Crystal	Symmetry	Theory	Remark	E_f [eV atom⁻¹]
La2Zn4AlGa3	C222, #21	optB88-vdW	doubtful: it includes the strain energy of another functional's geometry	-0.50
Ag2SiS3	P2_1/c, #14	DFT (LDA)	doubtful: it includes the strain energy of another functional's geometry	-0.43
V3Co2Ir	C2/m, #12	rVV10	doubtful: it includes the strain energy of another functional's geometry	-0.25
CsInH4	F-43m	PET-OMAD-S (machine-learned potential)	-	-0.07
MgLi2SnSe4	I-4	DFT-PBEsol	-	-0.92
Ba2HgO3	R-3m, #166	revTPSS	doubtful: it includes the strain energy of another functional's geometry	-1.92
Li3AgSi2O6	P2_1, #4	DFT (LDA)	doubtful: it includes the strain energy of another functional's geometry	-2.47
AgIn2Ga	Cm, #8	optB88-vdW	doubtful: it includes the strain energy of another functional's geometry	0.07
TaPd2	I4/mmm, #139	r²SCAN+D3(BJ)-ATM	-	-0.45
MoTi3C2Si2	Pmm2, #25	DFT-r2SCAN	-	-0.29
Mg2ZnS2Te	Cmc2_1, #36	DFT-HSE06	-	-1.20
WFe3	Pm-3m, #221	rev-vdW-DF2	-	0.00
HfZr2Cu	P4/mmm, #123	rMS-RPBEl	-	-0.10
VFeIrPt	Pmmm, #47	vdW-DF2	doubtful	-0.39
Zr3ScCd4	I4mm, #107	DFT-PBEsol	-	-0.17
Ni2AgSn	Cmcm, #63	r²SCAN-L	doubtful: it includes the strain energy of another functional's geometry	0.01